Computed values

When P on the C site (P_C) in rhombohedral AlTi₃C (space group R3̄m) (1 in 7) is calculated with r2SCAN+D3(BJ)-ATM (remark: doubtful: it includes the strain energy of another functional's geometry), the substitution energy is 1.75 eV.
We ran r²SCAN on Al substituting for Nb in SnNbS4 (space group P3m1) (1 in 4) (remark: doubtful: it includes the strain energy of another functional's geometry) and found that its substitution energy is 0.43 eV.
We ran MACE-MPA-0 (machine-learned potential) on Cd substituting for Sc in TlScS2 (space group P63/mmc) (under +1% of biaxial strain in the (0001) plane, 1 in 8) and found that its substitution energy is 4.11 eV.
We ran SCAN on Ni on the Co site (Ni_Co) in Heusler Co₂FeGe (space group Fm3̄m) (1 in 16) (remark: doubtful: it includes the strain energy of another functional's geometry) and found that its substitution energy is 0.46 eV.
When As on the Se site (As_Se) (site 1 of 3) in trigonal ordered In₀.₂₅Ga₀.₇₅Se₀.₇₅S₀.₂₅ (space group P3m1) (1 in 12) is calculated with LDA (remark: doubtful: it includes the strain energy of another functional's geometry), the substitution energy is 1.30 eV.
When Cl on the Se site (Cl_Se) in hexagonal HfSSe (space group P6̄m2) (1 in 8) is calculated with MACE-MPA-0 (machine-learned potential) (remark: doubtful: it includes the strain energy of another functional's geometry), the substitution energy is -0.96 eV.
When Se on the Te site (Se_Te) in cubic BiPtTe (space group P2₁3) (1 in 8) is calculated with SCAN (remark: doubtful: it includes the strain energy of another functional's geometry), the substitution energy is 0.18 eV.
When Sn on the Ga site (Sn_Ga) in orthorhombic ordered Ga₀.₁₂₅Al₀.₈₇₅ (space group Cmmm) (1 in 4) is calculated with revPBE+D3(BJ) (remark: doubtful: it includes the strain energy of another functional's geometry), the substitution energy is 0.69 eV.
When Co on the Cr site (Co_Cr) in rhombohedral CrBO₃ (space group R3̄c) (1 in 8) is calculated with GGA-PBEsol, the substitution energy is 2.64 eV.
When Si on the P site (Si_P) in trigonal Al₃NPAs (space group P3m1) (1 in 4) is calculated with LDA (remark: doubtful: it includes the strain energy of another functional's geometry), the substitution energy is 2.37 eV.
When Pb on the Sn site (Pb_Sn) (8-fold site) in shandite-type Sn₂Ni₃S₂ (1 in 8) is calculated with GGA-PBE (remark: doubtful: it includes the strain energy of another functional's geometry), the substitution energy is 0.25 eV.
When F substituting for O in GeSiN2O (space group Cc) (1 in 6) is calculated with GGA-PBEsol, the substitution energy is 1.39 eV.
When N on the O site (N_O) (site 5 of 5) in monoclinic VNbO₅ (space group Cc) (1 in 20) is calculated with GGA-PBEsol, the substitution energy is 4.92 eV.
When In on the Si site (In_Si) in monoclinic ordered Si₀.₂₅Ge₀.₇₅O₂ (space group C2) (1 in 4) is calculated with MACE-MPA-0 (machine-learned potential), the substitution energy is 5.78 eV.
We ran WC on O substituting for C in Ti5C2N3 (space group C2/m) (1 in 6) (remark: doubtful: it includes the strain energy of another functional's geometry) and found that its substitution energy is -3.79 eV.
We ran PBEsol+D3(BJ) on Ge on the Sb site (Ge_Sb) in a sheet of ordered BiSbSe₀.₅Te₂.₅ (1 in 4) (remark: doubtful: it includes the strain energy of another functional's geometry) and found that its substitution energy is 0.54 eV.